Si vacancy plus 4 H near the interface of SiO2 on Si(001), structural model 2, 2.7 angstroms inside the silicon from interface 1
functional: HISS
remark: one site in one model; includes a wider rearrangement of the stack; not checked against measurements
EB (positive = exothermic binding) from 4 atomic H, same charge 0 on both sides of the reaction: 11.32 eV
Eb(4 H), free-atom reference, positive if bound, EF at EV(Si): 10.92 eV
Eb(4 H), free-atom reference, positive if bound, EF = E_VBM + Eg/2 of Si: 11.32 eV
Eb(4 H), free-atom reference, positive if bound, EF at EC(Si): 10.71 eV

Si vacancy with added 4 H near the interface of Si3N4 on Si(001), 1.2 angstroms inside the silicon from interface 1
functional: HSE06
remark: one site in one model; the defect moves or rebonds away from this site; includes a wider rearrangement of the stack; a nearby site is lower; a lower state of another sort isn't counted; its depth differs with its charge; not checked against measurements
EB (positive = exothermic binding) from 4 atomic H, same charge +2 on both sides of the reaction: 12.16 eV